Simulation summary

Q: What does LC-ωPBE-D3(BJ)/SMD//B3LYP-D4 with no outer waters give for the reaction of [La(HO2)(H2O)7]²⁺ with HO2⁻ in water to give [La(HO2)2(H2O)5]⁺ and 2 H2O (ligand, in any protonation state: peroxide) (remark: the same calculation in ωB97M-V/SMD missed its lab check; the method's mean absolute error on like measurements is 8.8 log units)?
A: The log₁₀ K_bind (25 °C) is 8.0.

Task: estimate the PBE0-D3(BJ)/SMD//B3LYP-D4 with no outer waters result for the aqueous-phase ligand exchange equilibrium [Co(H2O)6]³⁺ + C3H4N2 ⇄ [Co(C3H4N2)(H2O)5]³⁺ + H2O (ligand, in any protonation state: pyrazole) (remark: the same calculation in ωB97M-V/SMD missed its lab check; the method's mean absolute error on like measurements is 8.8 log units).
Answer: log₁₀ K_bind (25 °C) 8.0